First-principles data

AuLa₃O₆ [P2/m] by r2SCAN → formation enthalpy -2.92 eV per atom
NiTlAsBr₆ [P312] by r2SCAN+U+rVV10 → formation enthalpy -0.59 eV per atom
In₃RuLa₂ [P6₃/mmc] by r2SCAN → formation enthalpy -0.52 eV per atom
BiAuPtBaSb [P2₁/m] by r2SCAN+rVV10 → formation enthalpy -0.75 eV per atom
ErZnAsO [P4/nmm] by r2SCAN → formation enthalpy -2.06 eV per atom
Pt₂MnTa [Pmmm] by r2SCAN → formation enthalpy -0.67 eV per atom
GdRaCl₅ [C2/c] by r2SCAN+rVV10 → formation enthalpy -2.83 eV per atom
InAu₈ [I4/mmm] by r2SCAN → formation enthalpy -0.06 eV per atom
La2InGaSe5 [Cmc21] by r2SCAN+rVV10 → formation enthalpy -1.49 eV per atom
Ag₃O [P2₁/m] by r2SCAN → formation enthalpy -0.08 eV per atom
InCd₂TlBr₆ [C2/c] by r2SCAN+rVV10 → formation enthalpy -0.90 eV per atom
C₁₂H₁₂CoN₁₀O₂S₂ [P2₁/c] by r2SCAN+rVV10 → formation enthalpy -0.10 eV per atom
SrPdAu4In [I-4m2] by r2SCAN → formation enthalpy -0.55 eV per atom
CuAsF₅ [C2/c] by r2SCAN+U+rVV10 → formation enthalpy -2.04 eV per atom
Li6OsN4 [P42/nmc] by r2SCAN → formation enthalpy -0.51 eV per atom
ZnHf₄C₂As [P-6m2] by r2SCAN → formation enthalpy -0.84 eV per atom
C₁₄H₂₂N₈O₁₂ [P-1] by r2SCAN+rVV10 → formation enthalpy -0.26 eV per atom
Co₄CdO₈ [C2/m] by r2SCAN+U → formation enthalpy -1.08 eV per atom
Al₅Zn₃Ca₂ [P-4m2] by r2SCAN → formation enthalpy -0.28 eV per atom
SrMo(PO4)2 [P-1] by r2SCAN+U → formation enthalpy -2.57 eV per atom
C₂₂H₁₈CuN₁₀O₁₄S₄ [P-1] by r2SCAN+rVV10 → formation enthalpy -0.10 eV per atom
C₁₄H₃₀N₈O₄Pt [P-1] by r2SCAN+rVV10 → formation enthalpy -0.28 eV per atom
MnCuS₂ [I-42d] by r2SCAN → formation enthalpy -0.69 eV per atom
HfSr₃Ge₂O₉ [P-3m1] by r2SCAN → formation enthalpy -2.86 eV per atom
MgCuP₂O₇ [C2] by r2SCAN → formation enthalpy -2.28 eV per atom
Cu₈Rh₃Sr₃ [Immm] by r2SCAN → formation enthalpy -0.04 eV per atom
Ni₃V₃Nb₆C₂ [Imm2] by r2SCAN → formation enthalpy -0.38 eV per atom
CoNiS₄ [P2/m] by r2SCAN+rVV10 → formation enthalpy -0.39 eV per atom
HfMgK₂Se₄ [P2/m] by r2SCAN+rVV10 → formation enthalpy -1.55 eV per atom
CuPd₃Ca₄ [Pmm2] by r2SCAN → formation enthalpy -0.55 eV per atom
Bi₂FrCl₇ [Cmmm] by r2SCAN+rVV10 → formation enthalpy -1.45 eV per atom
TaNa₄N₃ [Ibca] by r2SCAN → formation enthalpy -0.63 eV per atom